Simulation summary

SevenNet-0 (machine-learned potential) gives ordered In₀.₅Al₀.₅P₀.₅Sb₀.₅ (P3m1, No. 156) (at the lattice parameters of InGaPSb) a shear modulus (Hill average) of 18.25 GPa, a Young's modulus (Hill average) of 49.08 GPa, an elastic constant C11 of 81.47 GPa, an elastic constant C12 of 42.48 GPa, an elastic constant C13 of 35.00 GPa and an elastic constant C33 of 85.44 GPa.